DFT results

compound  space group  case  theory  remark  result
Co2Pt2NiAl  C2/m  (010) surface, 3.7 Å film  vdW-DF-cx  -  magnetization M 0.75 μ_B/atom
SrAu11Cu  P-1, #2  neutral antisite Cu on the Au sublattice (next to 8 Au and 2 Cu), calculated in a cell of 26 atoms  PBEsol  doubtful  average DOS within approximately ±0.4 eV of the Fermi level 0.268 states/eV per atom
MoRh8  I4/mmm, #139  -  rev-vdW-DF2  doubtful: it includes the strain energy of another functional's geometry  E_f -0.12 eV/atom
Y2HoCs3Se6  C2/m, #12  -  PBEsol  -  mean separation ⟨d⟩ between holmium and its 6 closest neighbors 2.862 angstrom; mean separation ⟨d⟩ between yttrium and its 6 closest neighbors 2.868 angstrom
B2NP  P-4m2, #115  -  LDA  -  hole eff. mass (directional harmonic avg.) 0.315 m_e
NiAu5Cu6  Cmmm, #65  -  HISS  -  average DOS within approximately ±0.4 eV of the Fermi level 0.198 states/eV per atom
MoVS3Te  P3m1  I substituting for Te (next to 3 Mo), 16.7% I  LDA  -  average DOS within approximately ±0.4 eV of the Fermi level 0.415 states/eV per atom; spin polarization ratio near the Fermi energy -23.14 %; net spin magnetic moment per cell 4.104 Bohr magnetons; maximum atom-resolved spin moment 0.905 Bohr magnetons
WMo3S7Te  Pm, #6  -  r²SCAN+D3(BJ)  -  cell length a 5.545 angstrom; unit-cell parameter b 3.215 angstrom; unit-cell parameter c 12.73 angstrom